Relaxed structures from a DFT study of Li on Zn's site in ZnO (P63mc)

They can include metastable forms, forms that only their symmetry keeps from distorting, and reference structures, such as a clean host or a free molecule. Many lattices were held, and may come from another functional. Learned potentials proposed many of the starting structures, and made any amorphous part.

A supercell with the defect (1 Li, 36 O and 35 Zn atoms, charge -1), relaxed in r2SCAN:
72
Lattice="1.6177 -8.4059 -5.2115 -1.6177 8.4059 -5.2115 9.7063 0 -5.2115" pbc="T T T"
O 8.093 -0.946 -13.653
Zn 8.061 0.947 -13.069
Zn 9.704 -1.876 -13.02
O 4.846 0.928 -11.07
O 8.096 0.925 -11.07
O 6.471 3.736 -11.073
O 8.092 -4.669 -11.049
O 6.466 -1.873 -11.048
O 9.719 -1.871 -11.042
O 8.082 6.537 -11.044
Zn 6.471 1.863 -10.456
Zn 6.501 -3.766 -10.432
Zn 9.68 -3.766 -10.428
Zn 1.604 -0.927 -10.418
Zn 4.854 -0.93 -10.425
Zn 8.09 -0.937 -10.431
Zn 3.24 1.863 -10.423
Zn 4.865 4.668 -10.425
Zn 8.073 4.669 -10.423
O 8.089 -6.54 -8.452
O 8.085 -0.925 -8.453
O 6.47 1.869 -8.484
O 3.232 -3.731 -8.436
O 6.464 -3.727 -8.445
O 9.711 -3.726 -8.441
O 1.619 -0.935 -8.437
O 4.853 -0.927 -8.448
O 0.011 1.868 -8.44
O 3.242 1.866 -8.446
O 1.619 4.67 -8.435
O 4.856 4.662 -8.448
O 8.086 4.665 -8.447
Zn 6.5 -7.457 -7.858
Zn 8.087 -4.704 -7.862
Zn 1.611 -4.673 -7.81
Zn 4.857 -4.672 -7.819
Zn 3.244 -1.86 -7.806
Zn 6.472 -1.863 -7.817
Zn 9.694 -1.863 -7.812
Zn 1.624 0.938 -7.808
Zn 4.875 0.947 -7.775
Zn 8.065 0.946 -7.776
Zn -0.006 3.733 -7.816
Zn 3.242 3.731 -7.811
Zn 6.471 3.711 -7.775
Zn 1.617 6.542 -7.811
Zn 4.855 6.53 -7.816
O 3.232 -7.466 -5.831
O 1.63 -4.664 -5.833
O 4.857 -4.671 -5.837
O 3.246 -1.867 -5.828
O 6.473 -1.875 -5.839
O 1.622 0.939 -5.829
O 4.854 0.936 -5.838
O 8.091 0.934 -5.839
O -0.004 3.737 -5.835
O 3.226 3.742 -5.834
O 1.608 6.54 -5.83
Zn 1.575 -6.544 -5.216
Zn 3.242 -3.733 -5.204
Zn 1.626 -0.931 -5.206
Zn 4.872 -0.891 -5.216
Zn 8.074 -0.892 -5.217
Zn -0.007 1.862 -5.212
Zn 3.278 1.86 -5.217
Li 6.472 1.867 -5.217
Zn 1.615 4.67 -5.204
O 1.614 -0.931 -3.224
O 4.851 -0.945 -3.229
O -0.009 1.87 -3.235
O 3.224 1.869 -3.229
Zn 1.609 0.942 -2.598

A supercell with the defect (1 Li, 36 O and 35 Zn atoms, charge -1), relaxed in HSE06:
72
Lattice="1.6177 -8.4059 -5.2115 -1.6177 8.4059 -5.2115 9.7063 0 -5.2115" pbc="T T T"
O 8.091 -0.945 -13.653
Zn 8.061 0.947 -13.071
Zn 9.702 -1.876 -13.023
O 4.847 0.928 -11.068
O 8.097 0.927 -11.069
O 6.47 3.737 -11.07
O 8.09 -4.67 -11.048
O 6.466 -1.873 -11.047
O 9.716 -1.871 -11.043
O 8.081 6.538 -11.044
Zn 6.472 1.864 -10.456
Zn 6.501 -3.767 -10.432
Zn 9.678 -3.766 -10.43
Zn 1.604 -0.928 -10.419
Zn 4.854 -0.93 -10.426
Zn 8.089 -0.935 -10.431
Zn 3.241 1.862 -10.423
Zn 4.864 4.669 -10.425
Zn 8.073 4.67 -10.425
O 8.085 -0.926 -8.451
O 6.471 1.867 -8.483
O 8.089 -6.539 -8.448
O 3.233 -3.731 -8.436
O 6.464 -3.728 -8.444
O 9.712 -3.726 -8.441
O 1.617 -0.936 -8.436
O 4.852 -0.927 -8.447
O 0.011 1.869 -8.439
O 3.242 1.866 -8.445
O 1.62 4.67 -8.435
O 4.857 4.661 -8.447
O 8.086 4.664 -8.446
Zn 6.5 -7.457 -7.858
Zn 8.088 -4.703 -7.861
Zn 1.613 -4.673 -7.811
Zn 4.857 -4.672 -7.819
Zn 3.243 -1.86 -7.806
Zn 6.471 -1.864 -7.819
Zn 9.694 -1.863 -7.813
Zn 1.624 0.937 -7.81
Zn 4.877 0.947 -7.774
Zn 8.066 0.946 -7.776
Zn -0.005 3.734 -7.818
Zn 3.242 3.731 -7.813
Zn 6.472 3.709 -7.775
Zn 1.618 6.542 -7.813
Zn 4.855 6.529 -7.817
O 3.233 -7.466 -5.83
O 1.628 -4.664 -5.833
O 4.856 -4.671 -5.835
O 3.245 -1.867 -5.828
O 6.471 -1.875 -5.839
O 1.623 0.938 -5.83
O 4.856 0.937 -5.836
O 8.09 0.937 -5.837
O -0.004 3.738 -5.834
O 3.226 3.741 -5.834
O 1.608 6.54 -5.831
Zn 1.576 -6.545 -5.217
Zn 3.24 -3.734 -5.206
Zn 1.624 -0.932 -5.209
Zn 4.872 -0.89 -5.217
Zn 8.072 -0.89 -5.219
Zn -0.004 1.862 -5.214
Zn 3.28 1.859 -5.217
Li 6.473 1.869 -5.211
Zn 1.615 4.669 -5.206
O 1.614 -0.931 -3.225
O 4.851 -0.945 -3.228
O -0.007 1.869 -3.235
O 3.225 1.869 -3.228
Zn 1.61 0.94 -2.6

A supercell with the defect (1 Li, 36 O and 35 Zn atoms, charge -1), relaxed in PBEsol:
72
Lattice="1.6177 -8.4059 -5.2115 -1.6177 8.4059 -5.2115 9.7063 0 -5.2115" pbc="T T T"
O 8.092 -0.945 -13.655
Zn 8.059 0.948 -13.067
Zn 9.703 -1.876 -13.021
O 8.09 -4.669 -11.05
O 4.847 0.929 -11.067
O 8.095 0.927 -11.068
O 6.471 3.738 -11.069
O 6.466 -1.871 -11.049
O 9.718 -1.87 -11.044
O 8.083 6.537 -11.045
Zn 6.472 1.864 -10.452
Zn 6.502 -3.764 -10.431
Zn 9.677 -3.765 -10.43
Zn 1.606 -0.928 -10.418
Zn 4.854 -0.929 -10.424
Zn 8.09 -0.936 -10.431
Zn 3.241 1.864 -10.422
Zn 4.863 4.67 -10.424
Zn 8.076 4.669 -10.423
O 8.088 -6.539 -8.45
O 8.085 -0.926 -8.453
O 6.47 1.868 -8.48
O 3.231 -3.732 -8.437
O 6.465 -3.728 -8.445
O 9.71 -3.727 -8.443
O 1.619 -0.936 -8.438
O 4.853 -0.927 -8.448
O 0.009 1.867 -8.441
O 3.241 1.867 -8.447
O 1.619 4.67 -8.436
O 4.856 4.662 -8.448
O 8.086 4.664 -8.447
Zn 6.5 -7.456 -7.854
Zn 8.087 -4.704 -7.857
Zn 1.612 -4.674 -7.808
Zn 4.857 -4.671 -7.819
Zn 3.244 -1.861 -7.805
Zn 6.472 -1.864 -7.817
Zn 9.695 -1.864 -7.812
Zn 1.624 0.937 -7.809
Zn 4.873 0.945 -7.773
Zn 8.068 0.945 -7.775
Zn -0.006 3.733 -7.818
Zn 3.242 3.731 -7.81
Zn 6.471 3.713 -7.775
Zn 1.618 6.542 -7.812
Zn 4.855 6.531 -7.817
O 3.235 -7.467 -5.832
O 1.628 -4.666 -5.832
O 4.857 -4.671 -5.838
O 3.245 -1.869 -5.829
O 6.472 -1.873 -5.839
O 1.621 0.938 -5.831
O 4.854 0.936 -5.838
O 8.091 0.935 -5.839
O -0.003 3.737 -5.837
O 3.228 3.741 -5.833
O 1.61 6.54 -5.832
Zn 1.577 -6.548 -5.216
Zn 3.24 -3.735 -5.205
Zn 1.625 -0.932 -5.208
Zn 4.87 -0.89 -5.216
Zn 8.075 -0.891 -5.218
Zn -0.005 1.863 -5.213
Zn 3.277 1.858 -5.216
Li 6.472 1.868 -5.215
Zn 1.615 4.669 -5.205
O 1.615 -0.931 -3.226
O 4.851 -0.943 -3.23
O -0.008 1.869 -3.237
O 3.225 1.868 -3.23
Zn 1.61 0.94 -2.598

A supercell with the defect (1 Li, 36 O and 35 Zn atoms, charge -1), relaxed in RPBE:
72
Lattice="1.6177 -8.4059 -5.2115 -1.6177 8.4059 -5.2115 9.7063 0 -5.2115" pbc="T T T"
O 8.092 -0.946 -13.654
Zn 8.054 0.95 -13.08
Zn 9.702 -1.879 -13.02
O 4.847 0.926 -11.079
O 8.097 0.924 -11.08
O 6.471 3.734 -11.084
O 8.092 -4.71 -11.035
O 6.468 -1.881 -11.046
O 9.718 -1.878 -11.04
O 8.074 6.543 -11.041
Zn 6.473 1.861 -10.462
Zn 6.507 -3.776 -10.434
Zn 9.673 -3.774 -10.43
Zn 1.601 -0.926 -10.415
Zn 4.858 -0.931 -10.426
Zn 8.09 -0.936 -10.433
Zn 3.242 1.859 -10.424
Zn 4.868 4.666 -10.425
Zn 8.069 4.67 -10.424
O 8.088 -6.54 -8.494
O 8.085 -0.918 -8.452
O 6.47 1.868 -8.493
O 3.231 -3.73 -8.433
O 6.464 -3.726 -8.446
O 9.71 -3.723 -8.442
O 1.618 -0.937 -8.433
O 4.854 -0.921 -8.447
O 0.011 1.868 -8.439
O 3.246 1.861 -8.445
O 1.62 4.67 -8.433
O 4.861 4.656 -8.447
O 8.08 4.661 -8.446
Zn 6.505 -7.454 -7.867
Zn 8.087 -4.71 -7.872
Zn 1.611 -4.673 -7.809
Zn 4.857 -4.672 -7.817
Zn 3.247 -1.857 -7.803
Zn 6.473 -1.863 -7.818
Zn 9.691 -1.861 -7.81
Zn 1.625 0.937 -7.806
Zn 4.881 0.95 -7.765
Zn 8.061 0.95 -7.766
Zn -0.007 3.735 -7.816
Zn 3.242 3.729 -7.812
Zn 6.472 3.703 -7.765
Zn 1.618 6.543 -7.81
Zn 4.856 6.526 -7.817
O 3.225 -7.463 -5.827
O 1.631 -4.661 -5.831
O 4.858 -4.673 -5.834
O 3.253 -1.86 -5.824
O 6.473 -1.876 -5.838
O 1.628 0.94 -5.826
O 4.89 0.957 -5.824
O 8.056 0.958 -5.824
O -0.006 3.739 -5.832
O 3.226 3.741 -5.833
O 1.607 6.542 -5.827
Zn 1.566 -6.544 -5.216
Zn 3.244 -3.729 -5.203
Zn 1.625 -0.933 -5.206
Zn 4.879 -0.879 -5.217
Zn 8.068 -0.879 -5.218
Zn -0.006 1.861 -5.214
Zn 3.289 1.857 -5.217
Li 6.472 1.869 -5.213
Zn 1.615 4.67 -5.203
O 1.613 -0.931 -3.223
O 4.853 -0.946 -3.229
O -0.014 1.867 -3.235
O 3.223 1.867 -3.228
Zn 1.606 0.942 -2.597
